DSH run on S [Cmcm, orthorhombic] finished: computed band gap = 2.32 eV; vs experiment: S (Fddd): band gap 2.6 eV (300 K)
SevenNet-l3i5 (machine-learned potential) run on CsRbNbCl4Br2 [I-4m2, tetragonal], +3% uniaxial strain along [001] finished: strain energy = 0.664 meV atom⁻¹, applied uniaxial stress (σ > 0 for tension) = 0.212 GPa
HSE12s run on CdZn [Pm-3m, cubic] finished: computed band gap = 0.00 eV
PBEsol run on Sc3Co2Zn [P4/mmm, tetragonal] finished: E_form = -0.37 eV/atom